compound  space group  method  result
FeNi4Pt intermetallic  Cmmm  r2SCAN meta-GGA  on-site magnetic moment m_Fe 3.28 Bohr magnetons; on-site magnetic moment m_Pt 0.40 Bohr magnetons
Mg4In5Ga intermetallic  P4/mmm  r2SCAN meta-GGA  real permittivity ε′ at 633 nm -40; Im(ε) at 633 nm 22
Au4Zn4Sn  I4/m  r2SCAN meta-GGA  hyperbolic bandwidth 0.00 eV; average interband dielectric loss factor ε″ over the 800–2500 nm band 66
C18H32CdN6O6S2  P-1  r2SCAN+rVV10  avg. Bader vol. (N) 12.9 Å3; avg. Bader vol. (H) 5.4 Å3; avg. Bader vol. (Cd) 16.3 Å3; avg. Bader vol. (C) 9.4 Å3; avg. Bader vol. (O) 16.6 Å3; avg. Bader vol. (S) 4.9 Å3